Simulation summary

Crystal & Space group & Theory & Optical reflectivity R at 450 nm [%] & Optical reflectivity R at 550 nm [%] & Optical reflectivity R at 633 nm [%] & Optical reflectivity R at 650 nm [%] \\
\hline
Ca5RhAg4 & P4/mmm & r2SCAN meta-GGA & 60 & 66 & 68 & 69 \\
Sc$_4$Cu$_2$AuAl & R$\bar{3}$m & r2SCAN meta-GGA & 42 & 44 & 47 & 48 \\
MgRuZn & Imma & r2SCAN meta-GGA & 49 & 57 & 55 & 53 \\
Ca$_3$In$_4$Al$_2$ & C2/m & r2SCAN meta-GGA & 57 & 61 & 61 & 61 \\
Ni9Sn2Te & P4/mmm & r2SCAN meta-GGA & 46 & 59 & 66 & 67 \\
Cu2Au3 & I4/mmm & r2SCAN meta-GGA & 51 & 62 & 71 & 74 \\
FeCuP6 & C2/m & r2SCAN meta-GGA & 47 & 45 & 45 & 45 \\
tetragonal Nb$_5$Ge$_3$ & - & r2SCAN meta-GGA & 48 & 49 & 53 & 53 \\
HfSbTe & Immm & r²SCAN+rVV10 & 41 & 45 & 47 & 47 \\
HfNiRhAu & Pmmm & r2SCAN meta-GGA & 60 & 60 & 59 & 60 \\
Y2Ni3Ge & R-3m & r2SCAN meta-GGA & 46 & 47 & 58 & 60 \\
Ni$_{12}$Sn$_3$Te & P4/mmm & r2SCAN meta-GGA & 47 & 60 & 68 & 68 \\
BaGdO3 & R-3c & r2SCAN meta-GGA & 2 & 44 & 47 & 48 \\
BaRu2Ga2C & P4/mmm & r2SCAN meta-GGA & 42 & 43 & 50 & 50 \\
Y$_3$Mg$_3$Ag$_2$ & P$\bar{6}$2m & r2SCAN meta-GGA & 52 & 64 & 60 & 59 \\
Cs$_2$PdAuBr$_6$ & I4/mmm & r²SCAN+rVV10 & 12 & 25 & 41 & 45 \\
Nb2VAuN & P4/mmm & r2SCAN meta-GGA & 59 & 54 & 52 & 52 \\
Pd$_5$AuP$_2$ & Immm & r2SCAN meta-GGA & 44 & 51 & 62 & 63 \\
SrMgPd & P$\bar{6}$2m & r2SCAN meta-GGA & 45 & 61 & 74 & 75 \\
MgTiAuZn & F$\bar{4}$3m & r2SCAN meta-GGA & 44 & 45 & 52 & 52 \\
BaMg11Al & C2/m & r2SCAN meta-GGA & 81 & 81 & 81 & 80 \\
SrZnGaGe$_2$ & I$\bar{4}$m2 & r2SCAN meta-GGA & 61 & 61 & 60 & 59 \\
La$_2$Au$_7$Al$_{12}$ & P$\bar{3}$ & r2SCAN meta-GGA & 57 & 60 & 59 & 59 \\
ZrSeCl & Pmmn & r²SCAN+rVV10 & 21 & 18 & 39 & 39 \\